DFT results

monoclinic Hf₃O₅ (space group No. 15)
functional: r2SCAN
density: 10.09 g/cm³
mean distance to the nearest neighbour: 2.066 Å
lattice constant a: 10.79 Å
lattice constant b: 5.281 Å
lattice constant c: 7.773 Å
β of the conventional cell: 113.8 °

cubic Sr₃SiS (space group No. 221)
functional: r2SCAN
density: 3.090 g/cm³
mean distance to the nearest neighbour: 3.020 Å
lattice constant a: 5.578 Å
mean distance from the Si site to its 12 nearest neighbours: 3.944 Å

trigonal Ca₃HfTiMnO₉ (space group No. 156)
functional: r2SCAN
density: 5.148 g/cm³
mean distance to the nearest neighbour: 2.038 Å
lattice constant a: 5.470 Å
lattice constant c: 6.790 Å
mean distance from the Ca site to its 12 nearest neighbours: 2.751 Å

orthorhombic Ba₂IrRuIn₄ (space group No. 38)
functional: r2SCAN
density: 8.089 g/cm³
mean distance to the nearest neighbour: 2.873 Å
lattice constant a: 8.076 Å
lattice constant b: 4.441 Å
mean distance from the Ru site to its 9 nearest neighbours: 2.993 Å

orthorhombic Nb₂Co₃Al (space group No. 65)
functional: r2SCAN
density: 8.223 g/cm³
mean distance to the nearest neighbour: 2.477 Å
lattice constant a: 4.245 Å
lattice constant b: 13.29 Å
lattice constant c: 2.790 Å
mean distance from the Nb site to its 8 nearest neighbours: 2.638 Å

Zr4Au4AlGa3 (space group P-43m), +1% uniaxial strain along [001]
functional: HSE06
density: 9.363 g/cm³
mean distance to the nearest neighbour: 2.708 Å
shortest distance from Zr to its first shell of neighbours: 2.708 Å
longest distance from Zr to its first shell of neighbours: 2.733 Å
mean transverse strain: -0.340 %

monoclinic Mg₂ZnAl (space group No. 11), P21/m order with 0% unlike pairs
functional: r2SCAN
density: 3.143 g/cm³
mean distance to the nearest neighbour: 2.738 Å

ZrSc2Pt3Hg3 (space group Amm2)
functional: r2SCAN
density: 13.11 g/cm³
mean distance to the nearest neighbour: 2.800 Å
lattice constant a: 3.456 Å
lattice constant b: 13.10 Å
lattice constant c: 7.656 Å
mean distance from the Hg site to its 4 nearest neighbours: 2.753 Å

monoclinic NaSr₂Fe₂N₃ (space group No. 9)
functional: r2SCAN
density: 4.468 g/cm³
mean distance to the nearest neighbour: 2.108 Å
lattice constant a: 6.503 Å
lattice constant b: 11.44 Å
lattice constant c: 7.033 Å
β of the conventional cell: 90.48 °

trigonal Sn₃Ge₁₂C (space group No. 156)
functional: r2SCAN
density: 5.419 g/cm³
mean distance to the nearest neighbour: 2.419 Å
lattice constant a: 4.052 Å
lattice constant c: 26.72 Å
mean distance from the C site to its 4 nearest neighbours: 2.293 Å

Ti2HfMoC4 (space group C2/m)
functional: r2SCAN
density: 8.106 g/cm³
mean distance to the nearest neighbour: 2.176 Å
lattice constant a: 10.33 Å
lattice constant b: 3.120 Å
lattice constant c: 5.401 Å
β of the conventional cell: 100.2 °

orthorhombic InB₄P₂As₃ (space group No. 44)
functional: r2SCAN
density: 4.939 g/cm³
mean distance to the nearest neighbour: 2.086 Å
lattice constant a: 3.368 Å
lattice constant b: 18.20 Å
lattice constant c: 4.878 Å
mean distance from the B site to its 4 nearest neighbours: 2.064 Å

tetragonal Tl₂PbF₂I₄ (space group No. 139)
functional: HSE06
density: 6.122 g/cm³
mean distance to the nearest neighbour: 2.822 Å
lattice constant a: 8.202 Å
lattice constant c: 9.366 Å
mean distance from the Tl site to its 12 nearest neighbours: 3.854 Å

CaLaAg (space group I4mm)
functional: PBEsol
density: 5.328 g/cm³
mean distance to the nearest neighbour: 3.163 Å
lattice constant a: 3.656 Å
lattice constant c: 13.38 Å
mean distance from the Ag site to its 8 nearest neighbours: 3.172 Å

rhombohedral TiSn₂Se₃S₃ (space group No. 146)
functional: r2SCAN+D3(BJ)
density: 4.813 g/cm³
mean distance to the nearest neighbour: 2.527 Å
lattice constant a: 6.399 Å
lattice constant c: 18.05 Å
mean distance from the Ti site to its 6 nearest neighbours: 2.540 Å

Sc4RuAu2Ga (space group R-3m)
functional: r2SCAN
density: 8.369 g/cm³
mean distance to the nearest neighbour: 2.823 Å
lattice constant a: 4.712 Å
lattice constant c: 23.05 Å
mean distance from the Ru site to its 8 nearest neighbours: 2.834 Å

tetragonal Au₃Cu₄Si (space group No. 123), at 9 GPa
functional: r2SCAN
density: 13.58 g/cm³
mean distance to the nearest neighbour: 2.576 Å
change in volume: -5.171 %

trigonal Ta₂Pt₃S₄Se₆ (space group No. 156)
functional: rev-vdW-DF2
density: 8.180 g/cm³
mean distance to the nearest neighbour: 2.504 Å
lattice constant a: 3.590 Å
lattice constant c: 28.18 Å
mean distance from the Ta site to its 6 nearest neighbours: 2.548 Å

Cd2SnMgO4 (space group Imm2)
functional: r2SCAN
density: 5.266 g/cm³
mean distance to the nearest neighbour: 2.084 Å
lattice constant a: 5.704 Å
lattice constant b: 5.861 Å
lattice constant c: 8.145 Å
mean distance from the Mg site to its 4 nearest neighbours: 2.006 Å

trigonal ordered SnSe₁.₂₅Te₀.₇₅ (space group No. 156)
functional: r2SCAN+D3(BJ)
density: 6.410 g/cm³
mean distance to the nearest neighbour: 2.882 Å
lattice constant a: 3.945 Å
lattice constant c: 24.07 Å
mean distance from the Sn site to its 6 nearest neighbours: 2.910 Å

orthorhombic Cd₂PtO₄ (space group No. 65)
functional: PBEsol
density: 8.110 g/cm³
mean distance to the nearest neighbour: 2.114 Å
lattice constant b: 9.289 Å
lattice constant c: 3.172 Å
mean distance from the Cd site to its 6 nearest neighbours: 2.340 Å

rhombohedral VPd₂Au (space group No. 166)
functional: r2SCAN
density: 12.62 g/cm³
mean distance to the nearest neighbour: 2.663 Å
lattice constant a: 2.780 Å
lattice constant c: 27.16 Å
shortest distance from Au to another atom: 2.780 Å

orthorhombic Zr₂VNi₄Si₄ (space group No. 44)
functional: r2SCAN
density: 6.472 g/cm³
mean distance to the nearest neighbour: 2.391 Å
lattice constant a: 3.761 Å
lattice constant b: 6.398 Å
lattice constant c: 12.38 Å
mean distance from the V site to its 12 nearest neighbours: 2.715 Å

tetragonal Y₂Ag₅Si₂ (space group No. 123)
functional: r2SCAN
density: 7.360 g/cm³
mean distance to the nearest neighbour: 2.673 Å
lattice constant a: 4.188 Å
lattice constant c: 9.947 Å
mean distance from the Ag site to its first shell of neighbours: 2.873 Å